Computed values

| Compound | Space group | Method | Remark | Energy of mixing from Sr2SnO4 and Ba2SnO4 in the Cmce structure [meV/atom] |
|---|---|---|---|---|
| monoclinic Ba3SrSn2O8 (barium strontium tin oxide) | Cm | LDA | doubtful: it includes the strain energy of another functional's geometry | 11.02 |